{"compound": "aqueous cleavage of the Si-O bond of Si(OSi(OH)3)2(OH)-OSi(OH)3 (a cluster model of SiO2) by acid hydrolysis with H3O⁺", "system": "microsolvated by 3 extra waters, 1 mol/L etchant, associative route", "method": "PBE0-D3(BJ)/SMD//B3LYP-D4", "remark": "this method missed its lab check; in ωB97M-V/SMD it lies below a neighboring minimum, so is no barrier from that side; probably too high, as the hydronium must stay beside the bond", "free energy of the hydrogen-transfer transition state TS2 with respect to the isolated reactants at 25 °C [kJ mol⁻¹]": 91.4}
{"compound": "hydrolysis of the Si–N bond in the silicon nitride cluster model SiF₃-NHSiH₃ by water in aqueous solution", "system": "microsolvated by 3 additional waters, in pure water, associative channel", "method": "DLPNO-CCSD(T)/CBS//B3LYP-D4 plus ωB97M-V/SMD solvation", "remark": "this method missed its lab check; in ωB97M-V/SMD it lies below a neighboring minimum, so is no barrier from that side", "free energy of the hydrogen-transfer transition state TS2 with respect to the isolated reactants at 25 °C [kJ mol⁻¹]": 18.5}
{"compound": "the aqueous cleavage of the P-F bond of [PH(O)2-F]⁻ by acid hydrolysis with H3O⁺", "system": "3 further explicit waters, etchant at 1 mol/L, associative path", "method": "ωB97M-V/C-PCM//B3LYP-D4", "remark": "this method missed its lab check; in ωB97M-V/SMD it lies below a neighboring minimum, so is no barrier from that side; probably too high, as the hydronium must stay beside the bond", "free energy of the hydrogen-transfer transition state TS2 with respect to the isolated reactants at 25 °C [kJ mol⁻¹]": 55.8}
{"compound": "aqueous cleavage of the Sb-O bond of Sb(OH)2-OSb(OH)2 (a cluster model of the native oxide of a III-V compound of Sb) by water", "system": "microsolvated by 3 additional waters, in pure water, associative channel", "method": "ωB97M-V/C-PCM//B3LYP-D4", "remark": "this method missed its lab check; in ωB97M-V/SMD it lies below a neighboring minimum, so is no barrier from that side", "free energy of the hydrogen-transfer transition state TS2 with respect to the isolated reactants at 25 °C [kJ mol⁻¹]": 56.5}
{"compound": "B-O bond cleavage in B(OH)₂-OSi(OH)₃ (a borosilicate glass cluster model) by H₃PO₄ with H₃O⁺ in aqueous solution", "system": "extra explicit H2O: 3, etchant: 1 mol/L, preassociated, mechanism: associative", "method": "r2SCAN-D4/SMD//B3LYP-D4", "remark": "this method missed its lab check; in ωB97M-V/SMD it lies below a neighboring minimum, so is no barrier from that side", "free energy of the hydrogen-transfer transition state TS2 with respect to the isolated reactants at 25 °C [kJ mol⁻¹]": 39.9, "TS3 free energy vs. free reactants (B-O bond rupture, 25 °C) [kJ mol⁻¹]": 46.6}
{"compound": "cleavage of the Si(OH)₂-Si backbond by OH⁻ in water on an edge of the H-capped Si10 cage model of Si(100)", "system": "microsolvated by 3 extra waters, 1 mol/L etchant, associative route", "method": "PBE0-D3(BJ)/SMD//B3LYP-D4", "remark": "this method missed its lab check; in ωB97M-V/SMD it lies below a neighboring minimum, so is no barrier from that side", "ΔG‡ of TS2 (Si–Si scission, 25 °C) measured from the separated reactants [kJ mol⁻¹]": 6.6}
{"compound": "OH⁻ attack on a Ga(OH)₂(H₂O)-PH₂ cluster representing GaP with Ga–P bond rupture in aqueous medium", "system": "1 further explicit water, etchant at 1 mol/L, hydrolysis", "method": "ωB97M-V/C-PCM//B3LYP-D4", "remark": "this method missed its lab check; in ωB97M-V/SMD it lies below a neighboring minimum, so is no barrier from that side; includes the metal's uptake of water; the metal may hold too few waters; with so few waters the separated reactants lie too high, so the etchant seems too reactive", "free energy of the hydrogen-transfer transition state TS2 with respect to the isolated reactants at 25 °C [kJ mol⁻¹]": -30.2}
{"compound": "F⁻-induced In–O bond scission in the In₂O₃ model cluster In(OH)F(H₂O)-OIn(OH)₂(H₂O) in water", "system": "3 additional explicit water molecules, 1 M etchant, pathway in which the metal first binds the incoming group", "method": "ωB97M-V/SMD//B3LYP-D4", "remark": "this method missed its lab check; in ωB97M-V/SMD it lies below a neighboring minimum, so is no barrier from that side; includes the metal's uptake of water; the metal may hold too few waters; forms with a further bridge, which can be much lower, were left out", "free energy of the second transition state (In–O bond breaking) relative to the isolated reactants at 25 °C [kJ mol⁻¹]": -17.4}
{"compound": "the aqueous cleavage of the Si-Sn bond of SiH3-SnH3 (a cluster model of SiGeSn) by HF", "system": "3 further explicit waters, etchant at 1 mol/L, associative path", "method": "ωB97M-V/C-PCM//B3LYP-D4", "remark": "this method missed its lab check; no saddle was found, so a constrained structure stands in for it", "free energy of the second transition state (Si–Sn bond breaking) relative to the isolated reactants at 25 °C [kJ mol⁻¹]": 89.5}
{"compound": "reaction of Si(OH)₂F-OH with HF in water that breaks the Si-O bond", "system": "microsolvated by 3 extra waters, 1 mol/L etchant, associative route", "method": "LC-ωPBE-D3(BJ)/SMD//B3LYP-D4", "remark": "this method missed its lab check; in ωB97M-V/SMD it lies below a neighboring minimum, so is no barrier from that side", "free energy of the hydrogen-transfer transition state TS2 with respect to the isolated reactants at 25 °C [kJ mol⁻¹]": 19.8}
{"compound": "aqueous Si–N bond cleavage by HF₂⁻ at a SiH-NH corner site of the Si₄(NH)₆ cage model of silicon nitride (other corners H-terminated)", "system": "microsolvated by 3 extra waters, 1 mol/L etchant, associative route", "method": "LC-ωPBE-D3(BJ)/SMD//B3LYP-D4", "remark": "this method missed its lab check; in ωB97M-V/SMD it lies below a neighboring minimum, so is no barrier from that side", "free energy of the second transition state (Si–N bond breaking) relative to the isolated reactants at 25 °C [kJ mol⁻¹]": -32.0}
{"compound": "Si–N bond cleavage in the silicon nitride cluster model SiF₃-NHSiH₃ by F⁻ with NH₄⁺ in aqueous solution", "system": "extra explicit H2O: 3, etchant: 1 mol/L, preassociated, mechanism: associative", "method": "LC-ωPBE-D3(BJ)/SMD//B3LYP-D4", "remark": "this method missed its lab check; in ωB97M-V/SMD it lies below a neighboring minimum, so is no barrier from that side", "G(TS2) − ΣG(isolated reactants) for the Si–O bond-forming step at 25 °C [kJ mol⁻¹]": 10.9, "G_rel of the 4th TS (2 hydrogen transfers, 25 °C, zero at separated reactants) [kJ mol⁻¹]": -31.5}
{"compound": "aqueous Y(OH)₂(H₂O)-OY(OH)₂(H₂O) + H₃PO₄ reaction (Y–O cleavage, Y₂O₃ cluster model)", "system": "3 additional explicit water molecules, 1 M etchant, pathway in which the metal first binds the incoming group", "method": "r2SCAN-D4/SMD//B3LYP-D4", "remark": "this method missed its lab check; in ωB97M-V/SMD it lies below a neighboring minimum, so is no barrier from that side; includes the metal's uptake of water; the metal may hold too few waters; forms with a further bridge, which can be much lower, were left out", "free energy of the hydrogen-transfer transition state TS2 with respect to the isolated reactants at 25 °C [kJ mol⁻¹]": -150.1}
{"compound": "In-As hydrolysis step in acidic wet etching of InAs (modeled by the InCl₂(H₂O)-AsH₂ cluster) with aqueous H₃O⁺", "system": "explicit solvation by 3 extra waters, 1 molar etchant, hydrolytic mechanism", "method": "ωB97M-V/C-PCM//B3LYP-D4", "remark": "this method missed its lab check; the vibrations don't confirm a saddle; includes the metal's uptake of water; the metal may hold too few waters", "free energy of the second transition state (In–As bond breaking) relative to the isolated reactants at 25 °C [kJ mol⁻¹]": 45.1}
{"compound": "aqueous Si-Si cleavage reaction between HF and the Si(SiH₃)₂F-SiH₃ cluster model of silicon", "system": "microsolvated by 3 extra waters, 1 mol/L etchant, associative route", "method": "LC-ωPBE-D3(BJ)/SMD//B3LYP-D4", "remark": "this method missed its lab check; the vibrations don't confirm a saddle", "Gibbs free energy of TS2 (Si–Si cleavage and H transfer) relative to the separated reactants at 25 °C [kJ mol⁻¹]": 104.5}
{"compound": "aqueous silicon nitride etch step in which water breaks the Si-N bond of the model cluster Si(NHSiH₃)₃-NH₂ with the help of F⁻", "system": "microsolvated by 3 extra waters, 1 mol/L etchant, associative route", "method": "ωB97M-V/SMD//B3LYP-D4", "remark": "this method missed its lab check; in ωB97M-V/SMD it lies below a neighboring minimum, so is no barrier from that side", "free energy of the second transition state (Si–N bond breaking) relative to the isolated reactants at 25 °C [kJ mol⁻¹]": 10.1}
{"compound": "breaking of the Si-N bond by F⁻(aq) in silicon nitride modeled as the cluster SiF₃-NHSiH₃", "system": "no further explicit waters, etchant at 1 mol/L, associative path", "method": "r2SCAN-D4/SMD//B3LYP-D4", "remark": "this method missed its lab check; no saddle was found, so a constrained structure stands in for it; with so few waters the separated reactants lie too high, so the etchant seems too reactive", "free energy of the second transition state (Si–N bond breaking) relative to the isolated reactants at 25 °C [kJ mol⁻¹]": 91.4}
{"compound": "the aqueous cleavage of the Si-O bond of Si(OH)2F-OSi(OH)3 (a cluster model of SiO2) by acid hydrolysis with H3O⁺", "system": "3 further explicit waters, etchant at 1 mol/L, associative path", "method": "LC-ωPBE-D3(BJ)/SMD//B3LYP-D4", "remark": "this method missed its lab check; in ωB97M-V/SMD it lies below a neighboring minimum, so is no barrier from that side; probably too high, as the hydronium must stay beside the bond", "free energy of the hydrogen-transfer transition state TS2 with respect to the isolated reactants at 25 °C [kJ mol⁻¹]": 66.9, "Gibbs free energy of TS3 (H transfer) relative to the separated reactants at 25 °C [kJ mol⁻¹]": 78.3, "relative Gibbs energy of TS4 (Si-O bond breaking, 25 °C, separated reactants set to zero) [kJ mol⁻¹]": 77.7}
{"compound": "aqueous cleavage of the Si-As bond of SiH2(OH)-AsH2 (a cluster model of arsenic-doped silicon) by OH⁻", "system": "microsolvated by 3 extra waters, 1 mol/L etchant, associative route", "method": "DLPNO-CCSD(T)/CBS//B3LYP-D4 plus ωB97M-V/SMD solvation", "remark": "this method missed its lab check; in ωB97M-V/SMD it lies below a neighboring minimum, so is no barrier from that side", "free energy of the second transition state (Si–As bond breaking) relative to the isolated reactants at 25 °C [kJ mol⁻¹]": -4.4}
{"compound": "cleavage of the Si–N bond of the silicon nitride cluster model Si(NH₂)₃-N(SiH₃)₂ by NH₃ in aqueous solution", "system": "microsolvated by 3 extra waters, 1 mol/L etchant, associative route", "method": "LC-ωPBE-D3(BJ)/SMD//B3LYP-D4", "remark": "this method missed its lab check; in ωB97M-V/SMD it lies below a neighboring minimum, so is no barrier from that side", "G(TS2) − ΣG(isolated reactants) for the Si–N bond-forming step at 25 °C [kJ mol⁻¹]": 65.3}
{"compound": "hydrolysis of the Si–N bond in the silicon nitride cluster model Si(OH)₃-NHSiH₃ by water in aqueous solution", "system": "microsolvated by 3 additional waters, in pure water, associative channel", "method": "DLPNO-CCSD(T)/CBS//B3LYP-D4 plus ωB97M-V/SMD solvation", "remark": "this method missed its lab check; in ωB97M-V/SMD it lies below a neighboring minimum, so is no barrier from that side", "free energy of the second transition state (Si–N bond breaking) relative to the isolated reactants at 25 °C [kJ mol⁻¹]": 28.4}
{"compound": "Al-Sb hydrolysis step in acidic wet etching of AlSb (modeled by the Al(OH)₂(H₂O)-SbH₂ cluster) with aqueous H₃O⁺", "system": "explicit solvation by 3 extra waters, 1 molar etchant, hydrolytic mechanism", "method": "PBE0-D3(BJ)/SMD//B3LYP-D4", "remark": "this method missed its lab check; in ωB97M-V/SMD it lies below a neighboring minimum, so is no barrier from that side; includes the metal's uptake of water; the metal may hold too few waters", "free energy of the hydrogen-transfer transition state TS2 with respect to the isolated reactants at 25 °C [kJ mol⁻¹]": -0.8}
{"compound": "F⁻-induced Si–O bond scission in the SiO₂ model cluster Si(OH)F₂-OSiH₃ in water", "system": "microsolvated by 2 extra waters, 1 mol/L etchant, associative route", "method": "PBE0-D3(BJ)/SMD//B3LYP-D4", "remark": "this method missed its lab check; in ωB97M-V/SMD it lies below a neighboring minimum, so is no barrier from that side", "G(TS2) − ΣG(isolated reactants) for the Si–O bond-forming step at 25 °C [kJ mol⁻¹]": 12.4}
{"compound": "Si-N bond breaking in silicon nitride (modeled by the cluster Si(NH₂)₂F-NHSiH₃) by an aqueous etchant of HF plus H₃PO₄", "system": "extra explicit H2O: 3, etchant: 1 mol/L, preassociated, mechanism: associative", "method": "r2SCAN-D4/SMD//B3LYP-D4", "remark": "this method missed its lab check; in ωB97M-V/SMD it lies below a neighboring minimum, so is no barrier from that side", "free energy of the hydrogen-transfer transition state TS2 with respect to the isolated reactants at 25 °C [kJ mol⁻¹]": -67.9}